Crystal	System	Theory	Remark	Si–H bond length [Å]	Si–N bond length [Å]	Bond length from adsorbate Si to surface Si [Å]	Height z (z = 0 at the top heavy atom of the adsorbate-free surface) [Å]
H–Si(100)(2×1) with one Si–H bond per dimer atom	Si atom (in C4H12NSi; bonded to 2 H and N, and to Si of the surface) of the adsorbed product of the step Si-H* + SiH2(NEt2)2 → Si-SiH2(NEt2)* + HNEt2, surface coverage 0.85 nm⁻²	r2SCAN+rVV10	the product may have lower forms	1.49	1.71	2.36	2.1